DFT results

* Ca2GaSn [P21/m]: r²SCAN density of states at the Fermi level 0.36 per eV per atom
* tetragonal CeNi2Ge2 [I4/mmm, No. 139]: r²SCAN density of states at the Fermi level 0.98 per eV per atom
* HfPd4In3 [I4/mmm]: r²SCAN density of states at the Fermi level 0.23 per eV per atom
* orthorhombic AgAl<sub>2</sub>Y [Cmcm, No. 63]: r²SCAN density of states at the Fermi level 0.39 per eV per atom